compound, system, theory, d(F–B) of the additional bond between the reactants [Å], bond order (Mayer) of the additional F···B bonding interaction between the reactants, Σq_Hirshfeld (atoms of reactant 1) [e]
RuH2(O)F2···BH2F product complex formed by gas-phase ligand exchange between RuH(O)F3 and BH3, singlet, ωB97X-D3(BJ), 1.55, 0.61, 0.05